First-principles data

We ran transition-state theory on r2SCAN+rVV10 on bis(ethylcyclopentadienyl)ruthenium adsorbed on a full inhibitor layer of (dimethylamino)trimethylsilane (bound by SiMe3(NMe2) → SiC3H9* + C2H6N*; 1.2 per nm²), less one molecule per cell, on tungsten (110) surface with an ordered (2×1) oxygen adlayer in three-fold hollows at half-monolayer coverage (1.70 nm² slab cell, gas phase at 10 Pa) (remark: not checked against measurements; with estimated vibrations) and found that its log10 θ_eq of the intact molecule at 250 °C, neglecting reactions is -4.0.

We ran ωB97M-V//r2SCAN+rVV10 on the reaction O-[C3H9Si]* + Y(MeCp)3 → O-Y(MeCp)2* + [C3H9Si]MeCp (Y(MeCp)3 = tris(methylcyclopentadienyl)yttrium) at a full inhibitor layer of (dimethylamino)trimethylsilane (bound by SiMe3(NMe2) + H* → SiC3H9* + C2H7N; 2.8 per nm²), less one molecule per cell, on amorphous SiO2 with 4.1×10¹⁴ OH/cm² (1.45 nm² surface unit cell) (remark: not checked against measurements; a higher saddle may lie on the way; from a constrained structure, not a true saddle; one patch of a glass that a learned potential made; the slab has a lower form) and found that its transition-state energy relative to the separated reactants is 2.41 eV and its surface reaction barrier starting from the adsorbed state is 3.48 eV.